Simulation summary

The reaction OH* + nPrCOOH → C4H7O2* + H2O (nPrCOOH = butanoic acid) on amorphous SiO₂ with 4.1×10¹⁴ OH/cm² (supercell area 1.45 nm², p_gas = 10 Pa) was studied in transition-state theory on ωB97M-V//r2SCAN+rVV10 (remark: r2SCAN+rVV10 missed its lab check on sticking probabilities; one patch of a glass that a learned potential made; the slab has a lower form), where its Arrhenius activation energy of the reaction from the adsorbed state (250 °C) equals 1.09 eV, its log10 of the rate constant of the reaction from the adsorbed state in s⁻¹ (250 °C) equals 2.1, its log10 of the reverse rate constant in s⁻¹ (250 °C) equals 6.9 and its log10 of the reaction probability per collision (250 °C) equals -4.8.